CoHf₂LaN₄ (space group No. 63)
functional: r2SCAN
electrons per atom (filled shells, Hf 5d): 2.1
band centre from the Fermi level (filled shells, Hf 5d): -4.36 eV
electrons per atom (filled shells, N 2p): 4.1
band centre from the Fermi level (filled shells, N 2p): -4.33 eV

Br₂Cl₂PdRb₂ (space group No. 25)
functional: r2SCAN+rVV10
electron mass (along b): 0.70 m_e
electron mass (along c): 0.74 m_e
electron mass (along a): 9.8 m_e